First-principles data

Within our DFT code (PBE), W Σ5(310) GB + B + Be is found to have a boundary energy of -1.06 J/m², an embrittling potency of -0.699 eV per solute and a boundary expansion of 0.505 Å. the N-decorated Σ11(113) boundary in Pd was studied in our DFT code (PBE), where its boundary energy equals 0.095 J/m², its segregation energy equals -0.511 eV per solute, its segregation energy of the least bound solute equals -0.511 eV and its boundary expansion equals 0.305 Å. Within VASP (PBEsol), Al Σ11(113) with P and Sc is found to have a boundary energy of -0.109 J/m², a work of separation of 1.74 J/m² and a boundary expansion of 1.15 Å. Within our DFT code (PBE), the Ni Σ5(310) GB with B is found to have a boundary energy of 0.122 J/m², a segregation energy of -1.41 eV per solute, an embrittling potency of -0.682 eV per solute and a segregation energy of the least bound solute of -1.41 eV. Within our DFT code (PBE), Cu Σ5(310) with Nb is found to have a boundary energy of -0.052 J/m², a segregation energy of -1.22 eV per solute, an embrittling potency of -0.954 eV per solute and a segregation energy of the least bound solute of -1.22 eV. Within VASP (PBEsol), the Ca-decorated Σ11(113) boundary in Au is found to have a boundary energy of 0.084 J/m², a work of separation of 2.08 J/m², a segregation energy of the least bound solute of -0.198 eV and a boundary expansion of 0.649 Å. Within VASP (PBEsol), Ir Σ5(310) GB + B + Zr is found to have a boundary energy of -0.542 J/m², a work of separation of 5.37 J/m² and a boundary expansion of 1.21 Å. Ti Σ7(21-30) with two Ni was studied in our DFT code (PBE), where its boundary energy equals -0.286 J/m² and its segregation energy equals -1.03 eV per solute. Within our DFT code (PBE), Cu Σ5(310) GB + B + Mg is found to have a boundary energy of -0.548 J/m², a segregation energy of -0.934 eV per solute and a boundary expansion of 1.23 Å. Within PBE, the B-decorated Σ11(113) boundary in Pd is found to have a boundary energy of 0.120 J/m², an embrittling potency of -0.212 eV per solute, a segregation energy of the least bound solute of -0.463 eV and a boundary expansion of 0.260 Å. Al Σ5(210) GB + H + Sc was studied in our DFT code (PBE), where its boundary energy equals 0.001 J/m², its segregation energy equals -0.590 eV per solute and its boundary expansion equals 1.06 Å. Ni Σ5(310) GB + B + Nb was studied in our DFT code (PBE), where its boundary energy equals -0.636 J/m², its segregation energy equals -1.17 eV per solute and its embrittling potency equals -0.554 eV per solute. Within VASP (PBEsol), the Al Σ11(113) grain boundary with two B atoms is found to have a boundary energy of -0.364 J/m², a segregation energy of -0.651 eV per solute and a boundary expansion of 0.532 Å. Within our DFT code (PBE), the Pd Σ11(113) GB with Cu and Sb solutes is found to have a boundary energy of 0.187 J/m², an embrittling potency of 0.203 eV per solute and a boundary expansion of 0.970 Å. Within PBE, Ti Σ7(21-30) with F and Y is found to have a boundary energy of -0.297 J/m², a segregation energy of -1.05 eV per solute, a segregation energy of the least bound solute of -0.966 eV and a boundary expansion of 1.13 Å.